Computed values

[HSE06-D3(BJ)//r2SCAN+rVV10 with a ωB97M-V cluster correction] a-SiO₂ with 4.1 Si-CH₃ groups/nm², etch step (*O)3Si(CH3) + HF(g) + HF(g) → (*O)2SiF(CH3) + *OH + HF(g) (HF breaking the Si-O back bond, with a second HF as the proton's relay), Si site, reactant r(Si-O) = 1.61, 1.64, 1.66 Å and r(Si-C) = 1.84 Å, rupture of the 1.66 Å bond, A_cell = 1.45 nm² (remark: r2SCAN+rVV10 missed its lab check on barriers; may include the release of crowding strain; one patch of a glass that a learned potential made; one site of one small amorphous model): ΔE‡ relative to the adsorbed reactants = 1.14 eV, barrier height relative to the separated reactants = 0.30 eV, reverse barrier height measured from the adsorbed product state = 2.22 eV
[RPBE//r2SCAN+rVV10] clean Si(001)-(2×1) surface, reaction SiHCl3(g) → SiCl3* + H* (dissociative adsorption) at neighbouring atoms of two dimers in one row (bare Si and bare Si), cell cross-section 2.36 nm² parallel to the surface (remark: r2SCAN+rVV10 missed its lab check on barriers; the path was followed in a higher electronic state): forward reaction barrier from the adsorbed state = 0.34 eV, transition state energy with respect to the isolated reactants = 0.51 eV, backward reaction barrier = 1.81 eV, overall activation energy, largest rise from any state to a later one = 0.51 eV